DFT results

a free-standing (-101) film of 8 cation layers cut from monoclinic (P21/c) HfO2, with 3 HCl taken up on each face per 35 Å² cell by LDA on r2SCAN+rVV10 geometries (remark: not checked against measurements) → specific surface energy (mean of both faces, relative to the crystal and free HCl at 0 K) -0.35 J/m², formation energy relative to monoclinic P21/c bulk and gas-phase HCl at 0 K -94.5 meV per cation, ΔE_ads per HCl vs. the bare slab (exothermic if negative) -1.488 eV